Compound; Symmetry; System; Functional; Remark; Result
As2B3GaN2; R3m; -; GFN1-xTB (tight binding); doubtful: so small a gap may close between the k-points; computed bandgap 0.08 eV
ordered Ge0.9Si0.1; I-4m2; -; GFN1-xTB (tight binding); -; lowest zone-center optical phonon frequency (negative if imaginary) 50.08 1/cm
Al4In2N3Sb3; P3m1; on the lattice of Ga2Al4N3Sb3; rVV10; -; DOS within ~0.4 eV of E_F 0.281 states/eV per atom
C3Ta2Zr; P21/m; -0.5% uniaxial strain along [001]; r²SCAN; -; "maximum first-shell Ta–neighbour separation r_max 2.264 angstrom; mean strain normal to the load axis 0.122 %"
Cl18Mg3Pb2Si; -; two-dimensional crystal; PBEsol; -; heat of formation -1.23 eV/atom
NbPt2Ti3; Pmc21; -; LDA; -; heat of formation -0.58 eV/atom
B2CdEu2O6; C2/m; -; PBE+U; -; total magnetic moment per atom 1.27 μB/atom
Ge3O8Zr; P2/m; -; LDA; -; "density 6.034 g/cm³; avg. NN distance r_NN 1.900 angstrom; a-axis length 4.491 angstrom; b-axis length 2.961 angstrom; lattice parameter c 9.048 angstrom; ∠(a, c) of the conventional cell 90.30 deg"